Compound; Symmetry; System; Theory; Remark; Result
Nb9Bi2S16; C2/m; far pair; rVV10; -; "N(E) within ~0.4 eV of EF 0.536 states/eV per atom; E(pair) − E(isolated defects) 0.155 eV"
Pt1 S5 Sn3 Te3; Cm; substitutional Bi impurity at the Sn site (site 1 of 3), 1 in 6; optB88-vdW; -; N(E) within ~0.4 eV of EF 0.316 states/eV per atom
C3 Ge6 Si5; Cm; neutral C vacancy (next to 1 Ge and 3 Si), 28-atom cell; DFT-r2SCAN; -; N(E) within ~0.4 eV of EF 0.132 states/eV per atom
Cs1 F6 Hg1 Rb1; P3m1; neutral F self-interstitial, 27-atom cell; DFT-PBEsol; doubtful: the cells may differ in a second way, such as a distortion that only some of them made, so their differences needn't come from the stated change; N(E) within ~0.4 eV of EF 0.512 states/eV per atom
Bi1 Ga3; P63/mmc; -; DFT-PBEsol; -; N(E) within ~0.4 eV of EF 0.357 states/eV per atom
Cr2GaC MAX phase; P63/mmc; -; HSEsol; -; N(E) within ~0.4 eV of EF 0.361 states/eV per atom
Cu2 Ge1 S1 Se2; Cm; substitutional Ga impurity at the Ge site, 1 in 5; DFT-HSE06; -; N(E) within ~0.4 eV of EF 0.141 states/eV per atom
Hf2 Sb3 Sc3; P63/mcm; -; mBEEF; -; N(E) within ~0.4 eV of EF 0.615 states/eV per atom
Ti5Ta3N4; P4mm; C substituting for N (site 4 of 4), 1 in 16; DFT-PBEsol; doubtful: the cells may differ in a second way, such as a distortion that only some of them made, so their differences needn't come from the stated change; N(E) within ~0.4 eV of EF 0.567 states/eV per atom
Rh3Co7; P-6m2; Zn substituting for Co (site 3 of 4), 14.3% Zn; DFT-PBEsol; -; "N(E) within ~0.4 eV of EF 1.093 states/eV per atom; spin polarization ratio near the Fermi energy -21.59 %; net spin magnetisation per cell 11.49 Bohr magnetons; largest atomic spin magnetic moment 1.821 Bohr magnetons"
Ag1 Ga1 Zn2; R3m; -; r2SCAN+D4; -; N(E) within ~0.4 eV of EF 0.265 states/eV per atom
Fe1 O6 Sr2 Ta1; Fm-3m; -; DFT-PBEsol; "not the ground state; doubtful: the moment doesn't fit the electron count, so bands are partly filled on this k-mesh"; "N(E) within ~0.4 eV of EF 0.197 states/eV per atom; spin polarization ratio near the Fermi energy -3.11 %; largest atomic spin magnetic moment 3.801 Bohr magnetons"